Al4 Cr1 Hf1 (Pmma, no. 51), (001) slab, 6.6 Å slab by HSE12 => work function 4.4 eV
wolframite-type GaTaO4, (010) slab, 16.7 Å slab by SOGGA (remark: doubtful: it includes the strain energy of another functional's geometry) => γ_surf 1.4 J m-2
Rh3 Si1 Y2 (R-3m, no. 166), neutral Y vacancy (V_Y), 24-atom supercell, elemental reference states by DFT-PBEsol => defect formation energy 2.4 eV
Co1 Hf6 P2 (P31m, no. 157), Mo at the Hf position (Mo_Hf) (14-fold site), site fraction 1/18 by DFT-r2SCAN => lattice constant a 7.225 Å, c 3.497 Å, mean dopant–neighbour distance over the 2 closest atoms 2.473 Å, ΔV/V (per-atom volumes) -1.383 %
BaMg2Ge2 (I4/mmm), (100) surface, 4.6 Å film by r2SCAN+SOC => work function 2.6 eV
KNOF2 (Pnma), (100) surface, 10.3 Å film by DFT-PBEsol => γ_surf 0.2 J m-2
ordered Ta0.5Nb0.5Mo3 (P4/mmm, no. 123), neutral antisite Nb on the Ta sublattice (Nb_Ta), 32-atom supercell, elemental reference states by mBEEF (remark: doubtful: it includes the strain energy of another functional's geometry) => defect formation energy 0.1 eV
η-Mn3N2, (110) slab, 5.9 Å slab by DFT-r2SCAN (remark: not the ground state) => net magnetization 2.2 Bohr magnetons per atom